Simulation summary

Crystal; Symmetry; Case; Functional; Remark; ⟨ε_⊥⟩ [%]
WTaSe3Te; No. 156; -1.6% uniaxial deformation along [11-20]; PBE+D3(BJ); -; 0.395
hexagonal close-packed Y; -; -1.5% uniaxial deformation along [11-20]; DFT-r2SCAN; -; 0.380
t-ZrO2; -; -2% uniaxial deformation along [110]; DFT-PBEsol; -; 0.460
Ba2SrTi3O9; No. 156; +1% uniaxial deformation along [1-100]; DFT-PBE; -; -0.322
Al2O3; R-3; +1% uniaxial strain along [0001]; DFT-PBEsol; -; -0.124
InAl3N4; No. 156; -3.6% uniaxial deformation along [0001]; DFT-PBEsol; -; 0.979
Ge2As2Te5; No. 164; +0.5% uniaxial deformation along [11-20]; rev-vdW-DF2; -; -0.161
NaBa4Bi3O; No. 140; +1% uniaxial deformation along [001]; DFT-PBEsol; -; -0.313
W2Mo3N5; No. 187; +2.4% uniaxial deformation along [0001]; DFT-PBE; -; -0.619
CdI2-type HfSe2; -; -1.6% uniaxial deformation along [11-20]; PBE+D3(BJ); -; 0.272
AlSn; No. 187; -1.5% uniaxial deformation along [0001]; DFT-PBE; -; 0.378
hexagonal-diamond Ge; P63/mmc; -0.75% uniaxial strain along [11-20]; DFT-PBEsol; -; 0.136
Co4Cu3Al7; P3m1; +0.8% uniaxial strain along [11-20]; DFT-PBE; -; -0.244
WMoCo6; P-6m2; +1.5% uniaxial strain along [11-20]; DFT-PBE; -; -0.391
NiCu4; No. 166; -1.2% uniaxial deformation along [0001]; DFT-PBEsol; doubtful; 0.303
Mg2ZnO3; No. 164; +2% uniaxial deformation along [0001]; DFT-PBE; -; -0.371
Li2TaNbO6; No. 148; -1.2% uniaxial deformation along [0001]; DFT-PBEsol; -; 0.390
In2Ga2SSe3; No. 156; +1.5% uniaxial deformation along [1-100]; PBE+D3(BJ); -; -0.391
1T-SnSe2; P-3m1; +1.5% uniaxial strain along [1-100]; PBE+D3(BJ); -; -0.513
LaPdRuSn2; I-4m2; +0.8% uniaxial strain along [001]; DFT-PBE; -; -0.343
wurtzite BeO; P63mc; +1% uniaxial strain along [11-20]; DFT-PBEsol; -; -0.202
InGa3O6; No. 146; +1.5% uniaxial deformation along [0001]; DFT-PBEsol; -; -0.347
Pt2CuAl; No. 123; +3.6% uniaxial deformation along [001]; DFT-PBEsol; -; -1.251
NaMgAs; P4/nmm; -1.5% uniaxial strain along [001]; DFT-PBE; -; 0.375